| Formula | Case | Functional | Remark | O K-edge absorption intensity at the top of peak 1 of 3 (as a cross section) [Mb] | Oxygen K-edge photoabsorption cross section at peak 2 of 3 [Mb] | O K-edge XANES peak cross-section (peak 3 of 3) [Mb] |
|---|---|---|---|---|---|---|
| low-density non-crystalline InGaZnO4 (mass density 5.53 g/cm³) | O atom (neighbours Ga at 1.80 Å (which has 4 O), Zn at 1.99 Å (4 O), In at 2.17 Å (5 O)), quenched, defect-free, sample ID 4, 1 eV broadening applied, energy calibrant: measured ZnO peak | r2SCAN with a full core hole | not checked against measurements; a learned potential made the glass | 0.82 | 0.71 | 0.79 |